First-principles data

V2WRh (P4/mmm) / r2SCAN+SOC (remark: doubtful: it includes the strain energy of another functional's geometry) / enthalpy of formation -0.21 eV per atom
strontium metatantalate (P3̄1m, no. 162) / r2SCAN+rVV10 / enthalpy of formation -3.29 eV per atom
Sc₄SbTeSe₂ (P2/m, no. 10) / HSE06 / enthalpy of formation -1.48 eV per atom
PdZrGe (Pnma, no. 62) / optB88-vdW (remark: doubtful: it includes the strain energy of another functional's geometry) / enthalpy of formation -0.87 eV per atom